Compound	System	Functional	Remark	Result
α-quartz SiO2(0001) with 9.7 geminal silanols per nm²	etch step (*O)Si(OH)3 + H3PO4(g) → *OH + Si(OH)3(OPO(OH)2)(g) (H3PO4 breaking the last Si-O back bond; once the site has reacted with 1 H2O), 1.44 nm² cell	HSE06-D3(BJ)//r2SCAN+rVV10	-	lowest unoccupied level of the slab (after the step, with any gaseous product gone, relative to vacuum) -1.65 eV
Al(C2H5)I2 adsorbate on Al3Ti(110), Al-terminated	-	detailed balance with unit sticking on rev-vdW-DF2	this method missed its lab check on binding energies	log10 of the desorption rate constant in s⁻¹ (200 °C) -3.4; log10 of the desorption rate constant in s⁻¹ (300 °C) 0.3; log10 of the desorption rate constant in s⁻¹ (400 °C) 2.8
clean (0001) surface of ruthenium	bis(ethylcyclopentadienyl)ruthenium adsorbed on a full inhibitor layer of 3-hexyne (bound by hexyne → C6H9* + ½ H2; 3.2 per nm²), less one molecule per cell,, simulation cell cross-section 1.57 nm²	transition-state theory on optB88-vdW//r2SCAN+rVV10	not checked against measurements; with estimated vibrations	Arrhenius activation energy of molecular desorption (250 °C) 0.82 eV; log10 of the rate constant of molecular desorption in s⁻¹ (150 °C) 8.5; log10 of the rate constant of molecular desorption in s⁻¹ (250 °C) 10.3; log10 of the rate constant of molecular desorption in s⁻¹ (350 °C) 11.6
amorphous Si3N4 surface with 4.3 NH2 nm⁻² and 4.3 NH nm⁻²	reaction N-H* + Mo(NtBu)2(NMe2)2 → N-Mo(NtBu)2(NMe2)* + HNMe2 (Mo(NtBu)2(NMe2)2 = bis(tert-butylimido)bis(dimethylamido)molybdenum) at a full inhibitor layer of acetylacetone (enol) (bound by Hacac + NH2* → C5H7O2* + NH3; 3.4 per nm²), less one molecule per cell,, simulation cell cross-section 1.16 nm²	r2SCAN+rVV10	not checked against measurements; crowded by its periodic images; from a constrained structure, not a true saddle; its edge-sharing tetrahedra may be unusually reactive; one patch of a glass that a learned potential made; the slab has a lower form	activation barrier (from the adsorbed state) 3.25 eV